DFT results

| crystal | space group | case | functional | remark | result | measured |
|---|---|---|---|---|---|---|
| OsW2Te4 | P1 | - | r2SCAN+rVV10 | - | bulk modulus B 50 GPa | - |
| InGaAs2 | I-42d | temperature: 300, bands: hse06, carriers: holes, doping: 19 | AMSET without the carriers' screening of phonons (r2SCAN's bands fitted to HSE06's, without spin-orbit coupling) | - | polar optical phonon scattering rate of holes in the pure crystal at 300 K 18.1 per ps; p-type Seebeck coefficient S (10¹⁹ cm⁻³, 300 K, AMSET) 330 μV K⁻¹ | - |
| InP | - | - | r2SCAN+rVV10 | - | calculated density 4.75 g/cm³; E_hull (compound itself excluded from the hull) -251 meV per atom; cohesive energy per atom 3.45 eV/atom | density 4.81 g/cm³ (cubic, 300 K), cohesive energy 155.7 kcal/mol (298 K) |
| Ba2SrWO6 | I4/m | - | HSE | - | volume 15.7 Å³ per atom | - |
| VTe3 | Cmcm | - | r2SCAN+rVV10 | - | calculated density 7.14 g/cm³; E_hull (compound itself excluded from the hull) 162 meV per atom; cohesive energy per atom 3.36 eV/atom; density of states at the Fermi level 0.38 per eV per atom | - |
| Dy6Ga3Sn7 | P-6 | - | r²SCAN | 4f moments left out | magnetic moment 0.00 μB per atom | - |
| Zr2AlSi | Amm2 | - | r2SCAN+rVV10 | - | calculated E_g 0.00 eV | - |
| DyHS | P-6m2 | - | HSE | 4f levels left out | calculated E_g 2.41 eV | - |
| IrPtGa3 | P-4c2 | - | r²SCAN | - | bulk modulus B 154 GPa | - |
| YBi5Ti3MoO18(1-10) slab | P1 | - | r²SCAN | - | surface energy per unit area 0.89 J m-2 | - |
| Ti4NbN3 | P63/mmc | - | r²SCAN | - | volume 11.7 Å³ per atom | - |
| Th3P4 | I-43d | temperature: 600, bands: hse06, carriers: electrons, doping: 19 | strained cells' stresses (r2SCAN) | - | longitudinal modulus used as AMSET input 191 GPa | - |